Computed values

At the PBEsol level, Zn2Al3 [C2/m] (-1% biaxial strain in the (100) plane) shows a lattice constant a of 9.353 Å, a unit cell dimension b of 2.776 Å, a c-axis lattice parameter of 6.831 Å, a theoretical density of 4.565 g/cm3, a mean nearest-neighbour (NN) spacing of 2.763 Å and a shortest Al nearest-neighbour distance of 2.776 Å.
At the LAK level, SnSi7 [Amm2] (at 1.5 GPa) shows a calculated smallest valence-to-conduction band gap at the same k-point of 0.766 eV.
According to PBE+U, PbFe₂SnO₆ [R3] (-2.4% uniaxial deformation along [0001], cell otherwise fixed) has a net spin moment of 0.0 μB per atom.
At the LDA level, AlB₅As₆ [P6̄2m] shows an effective mass of electrons of 0.34 m_0.
At the PET-OMat-S (machine-learned potential) level, IrPtSi2 [Pmn21] (remark: without LO-TO splitting) shows a maximum zone-center phonon frequency (no LO-TO splitting) of 445 cm-1.
At the LDA level, h-boron nitride [P6₃/mmc] (remark: doubtful) shows a hole effective mass (harmonic mean over directions) of 0.912 m_0.
At the PBE level, AlCu [P6₃/mmc] shows a theoretical density of 5.480 g/cm3, a mean nearest-neighbour (NN) spacing of 2.600 Å, a lattice constant a of 2.784 Å, a c-axis lattice parameter of 8.176 Å and an average distance from the Al site to its 12 nearest neighbors of 2.692 Å. Measurements on AlCu (η, C2/m) find a density of 5.31 g/cm³.
According to r2SCAN, MgZnSn₂O₆ [R3] (biaxially strained by +2% in the (0001) plane) has a calculated smallest valence-to-conduction band gap at the same k-point of 2.574 eV.
At the r2SCAN level, Ta₃FeS₆ [P6₃22] shows a net spin moment of 0.1 μB per atom.
According to PBEsol, In₂Al₂P₃As [Pm] (in the In₂Al₂P₃Sb lattice) has a speed of sound (shear waves, polycrystal) of 3.073 km/s and a Debye temperature Θ_D from the average sound velocity of 347.4 K.
According to r2SCAN, SnGe₂O₆ [C2] (remark: doubtful) has a hole effective mass (harmonic mean over directions) of 4.707 m_0.
At the PBEsol level, Co₂PtCu₄ [R3m] shows a lattice constant a of 2.578 Å, a c-axis lattice parameter of 43.26 Å, a theoretical density of 11.35 g/cm3, a mean nearest-neighbour (NN) spacing of 2.508 Å, a shortest Co nearest-neighbour distance of 2.488 Å and a longest Co bond length in the first coordination shell of 2.607 Å.